[HSEsol] CoSi2 [I4/mcm]: lowest ω_opt(Γ) (< 0 if imaginary) = 203.7 1/cm
[LDA] SbSO [I4/mmm, No. 139]: lowest ω_opt(Γ) (< 0 if imaginary) = 50.93 1/cm